formula, case, method, remark, quadrupole coupling C_Q of ¹⁷O [MHz], field-gradient asymmetry η
amorphous InGaZnO4 with a low mass density of 5.53 g cm⁻³, "O atom (bonded to 2 Ga and 1 Zn; 2.91 Å from the defect) at an O vacancy (charge 0; the missing O was bonded to 1 In, 1 Ga and 1 Zn; nearest metals Ga at 1.5 Å, Zn at 1.7 Å, In at 2.1 Å, Ga at 2.8 Å and Ga at 3.3 Å)", r2SCAN, such values missed their lab check; a learned potential made the glass, 5.81, 0.13